| compound | space group | system | method | remark | result |
|---|---|---|---|---|---|
| OZn | - | vacancy–In defect pair (V_{Zn}–In_{Zn}), charge +1, spin 1, about Cs symmetry, nucleus: Zn with 4 O at 1.94 to 2.00 Å, 2.0 Å from the atom with the most spin, mean of 2 alike, the lower in isotropic coupling's size of 2 such | HSE | the isotropic part lacks core polarization | principal component of A(⁶⁷Zn) with the smallest absolute value -8.11 MHz; ⁶⁷Zn HFC tensor eigenvalue of intermediate magnitude -8.83 MHz; zinc-67 hyperfine interaction along the principal axis of strongest coupling -11.1 MHz |
| non-crystalline InGaZnO₄ | - | In atom (bonded to 6 O; 3.44 Å from the defect) at interstitial H (charge +1; as a hydroxyl; nearest metals In at 2.5 Å, Ga at 2.6 Å, Ga at 2.7 Å, Zn at 2.7 Å and In at 3.0 Å) | r²SCAN | not checked against measurements; a learned potential made the glass; without the cell's charged background, about 0.2 eV higher per unit of positive charge; with the core hole its sign may differ | initial-state In 1s core-level binding energy shift relative to the In average in the defect-free film -0.09 eV; initial-state ΔBE(In 1s) vs. the same atom without the defect 0.09 eV |
| gas-phase dissociative ionization e⁻ + GaMe2(NH3) → GaMe(NH3)⁺ + CH3 + 2 e⁻ | - | - | CCSD(T)//ωB97X-D3(BJ) | not checked against measurements | thermochemical threshold Eth(0 K) 8.37 eV |
| amorphous Si3N4 with 4.3 NH2 and 4.3 NH per nm² | - | reaction N-H* + benzaldehyde → N-(benzaldehyde·H)*, 1.16 nm² cell | r²SCAN+rVV10 | not checked against measurements; its edge-sharing tetrahedra may be unusually reactive; one patch of a glass that a learned potential made; the slab has a lower form | energy change of reaction from isolated reactants to adsorbed products -1.02 eV |
| bare W(110) | - | reaction Hf(NMe2)4 → Hf(NMe2)3* + NMe2* (Hf(NMe2)4 = tetrakis(dimethylamido)hafnium) at a full inhibitor layer of (diethylamino)trimethylsilane (bound by SiMe3(NEt2) → SiC7H18N* + ½ H2; 2.0 per nm²), 1.48 nm² cell | optB88-vdW//r²SCAN+rVV10 | not checked against measurements; an unconfirmed saddle; other bonds change too; the inhibitors move aside, over an unknown barrier | TS energy relative to separated reactants 1.24 eV; shift of the transition-state energy by the inhibitor, inhibited less uninhibited surface, each at its best site 4.20 eV |
| clean Rh(111) | - | C atom (bonded to 2 H and O, and to Rh of the surface) of intact adsorbed HCHO, adsorbate coverage of 1.01 per nm² | r²SCAN ΔSCF on r²SCAN+rVV10 geometries | not checked against measurements | C 1s binding energy shift relative to C bonded to 2 H and O in gas-phase HCHO, with the work function of the adsorbate-free surface added -5.17 eV; initial-state part of the C 1s shift (relative to C bonded to 2 H and O in gaseous HCHO, after adding the adsorbate-free surface's work function) -0.53 eV; final-state (screening) part of the C 1s shift (relative to C bonded to 2 H and O in gaseous HCHO, after adding the adsorbate-free surface's work function) -4.64 eV |
| gas-phase dissociative electron attachment e⁻ + SnCp(OH) → Sn(OH) + Cp⁻ | - | - | CCSD(T)//ωB97X-D3(BJ) | not checked against measurements | thermochemical threshold Eth(0 K) 0.94 eV |
| aqueous Ge–O bond hydrolysis in the SiGe oxide cluster model Ge(OH)₃-OSi(OH)₃ | - | 3 additional explicit water molecules, pure water, associative pathway, not the lowest one found | LC-ωPBE-D3(BJ)/SMD//B3LYP-D4 | this method missed its lab check | maximum Gibbs energy rise from the reactants or any minimum to a later transition state at 25 °C 52.8 kJ/mol |
| SiI2 adsorbed on Si-terminated CoSi2(111) | - | - | RPBE//rev-vdW-DF2 | the same calculation in rev-vdW-DF2 missed its lab check | chemisorption or physisorption energy (negative if bound) -1.61 eV; energy of formation from HI(g), SiH₄(g) and H₂(g) -1.64 eV |
| addition of H₂O to [Al(C₁₀H₁₂N₂O₈)]⁻ with loss of H⁺ to form [Al(C₁₀H₁₂N₂O₈)(OH)]²⁻ in aqueous media | - | ligand, in any protonation state: ethylenediaminetetraacetate | ωB97M-V/C-PCM//B3LYP-D4 with no outer waters and a literature proton hydration energy | the same calculation in ωB97M-V/SMD missed its lab check | −log₁₀ Ka (T = 25 °C) 14.4 |
| a-SiN:H ([H] = 20 at.%, cell composition Si₄₄N₆₂H₂₆) | - | one Ar atom, at rest in the deepest energy well of a single cell, centered 2.73 Å from the closest atom of the undisturbed matrix, with a closest contact of 2.73 Å between Ar and H | r²SCAN+rVV10 | the glass is a bond-switching model | highest harmonic vibrational wavenumber of the guest in the rigid glass 50 1/cm; 2nd highest guest harmonic frequency in the frozen-host approximation 30 1/cm; 3rd highest harmonic frequency from the guest-only partial Hessian 20 1/cm |
| HCl adsorbed on Mo(110) precovered with 5.3 C per nm² | - | 1.12 nm² cell | rev-vdW-DF2 | this method missed its lab check on clean surfaces; an adsorbed state may be short-lived; the layer has a lower arrangement that the search missed | chemisorption or physisorption energy (negative if bound) -0.38 eV; change in adsorption energy relative to the clean surface (positive = weaker binding) -0.02 eV |
| single Mo adatom on the Cu(100) surface whose outermost layer is one-quarter Co | - | - | r²SCAN+rVV10 | not checked against measurements; functionals disagree on its spin; the added element's arrangement is assumed | ΔE_hop, easy direction 0.493 eV; adatom–surface atom exchange barrier, Eex 0.902 eV |
| BN | F-43m, no. 216 | shifted (110) APB, after a lateral shift from the ideal structure | LDA on r²SCAN geometries | not checked against measurements | fault energy per unit area 3130 mJ/m² |
| the gas-phase oxidative addition NbCp(CO)3 + SiH4 → NbH(SiH3)Cp(CO)3 | - | - | transition-state theory with Eckart tunneling on r²SCAN-D4//ωB97X-D3(BJ) | the same calculation in ωB97M-V missed its lab check on rates; in ωB97M-V at 300 °C it's limited by collisions, so only an upper bound; overstated, as the saddle lies below the reactants; may be far slower at low pressure | log10 k_HPL at 100 °C (k in cm³/molecule/s) -9.4; log10 k_HPL at 200 °C (k in cm³/molecule/s) -9.3; log10 k_HPL at 300 °C (k in cm³/molecule/s) -9.3; log10 k_HPL at 400 °C (k in cm³/molecule/s) -9.3 |
| β-Ga₂O₃ | - | N on the O site, O sublattice position coordinated by 3 Ga atoms, mean separation 1.87 Å, total spin magnetization 1 μB (charge state +2), 0 μB (charge state +1), metastable state of the +2 defect | HISS | such values missed their lab check | E_rel (q = +2, from the q = +1 geometry) 1.10 eV; Huang–Rhys S of the final charge state +2 after a vertical transition at the geometry of charge state +1 29; effective vibrational energy ħΩ of the charge +2 state along the +2/+1 configuration coordinate 31 meV; E_rel (q = +1, from the q = +2 geometry) 1.60 eV; Huang–Rhys S of the final charge state +1 after a vertical transition at the geometry of charge state +2 39; effective vibrational energy ħΩ of the charge +1 state along the +2/+1 configuration coordinate 37 meV |
| Te + SH dissociation channel of the isolated Te(SH) molecule | - | - | B2GP-PLYP-D3(BJ)//ωB97X-D3(BJ) | not checked against measurements | BDE at 0 K 2.23 eV |
| the transition state of the gas-phase reaction MoH2Cp2 + Si(OH)(NH2)3 → MoH(OSi(NH2)3)Cp2 + H2 | - | singlet path; second reactant: a molecular model of a silanol on nitride; surface modeled: silicon nitride | ωB97X-D3(BJ) | - | incipient H–H bond length 0.80 Å; Mayer bond index of the incipient H–H bond 0.76 |
| pristine (100) surface of TiN | - | MoOCl4 adsorbed on a full inhibitor layer of butylphosphonic acid (bound by BuPO3H2 → PC4H10O3* + ½ H2; 5.6 per nm²), less one molecule per cell,, 1.78 nm² supercell | optB88-vdW//r²SCAN+rVV10 | not checked against measurements; the adsorbed precursor is ionized, so this holds only at about one per cell | non-dissociative adsorption energy (negative if bound) -1.80 eV |
| corundum (Al₂O₃) | - | C in an interstitial position, charge +1, spin 1/2, about C1 symmetry, nucleus: O with 4 Al at 1.86 to 1.91 Å, 2.36 Å from the atom with the most spin | HSE | this charge is never the stable one; the sign means little, as η is near 1 | ¹⁷O NQCC 2.93 MHz; EFG asymmetry (Vxx − Vyy)/Vzz 0.97 |
| 2H-MoSe2 | P63/mmc | Mg on Mo's site | DD-RSH-CAM | - | minimum Mg–Se interatomic distance in charge state 0 2.60 Å; magnesium displacement from the lattice site in the 0 charge state 0.02 Å; minimum Mg–Se interatomic distance in charge state -1 2.60 Å; magnesium displacement from the lattice site in the -1 charge state 0.03 Å; minimum Mg–Se interatomic distance in charge state -2 2.60 Å; magnesium displacement from the lattice site in the -2 charge state 0.05 Å |
| tetragonal F₂Mg | - | Ta on the Mg site | HSE | - | minimum Ta–F interatomic distance in charge state 0 2.13 Å; tantalum displacement from the lattice site in the 0 charge state 0.01 Å |
| N in place of O with additional F near the interface of amorphous SiO₂ atop amorphous InGaZnO₄ in model 2 | - | 1.5 Å from interface 1 on the amorphous InGaZnO₄ side | HSE | one site in one model; includes a wider rearrangement of the stack; not checked against measurements | DFT reaction energy of passivation against F₂ molecules, EF at mid-gap in amorphous InGaZnO₄ (negative values exothermic) -2.69 eV; reaction energy for passivating the defect with HF and liberating 1/2 H₂, Fermi level at the middle of the amorphous InGaZnO₄ band gap (exothermic negative) 0.22 eV |
| the reaction cyclo[C(C)CHCHCHCH]* → cyclo[C(C)CCHCHCH]* + H* on Ir(111) | - | - | rev-vdW-DF2 | - | length of the breaking C-H bond in the transition state 1.47 Å; absolute value of the transition-state imaginary frequency, frozen slab 791 1/cm; Bader charge on the adsorbate in the transition state (net) -0.48 e; E_ZPE(TS) − E_ZPE(IS) -0.16 eV |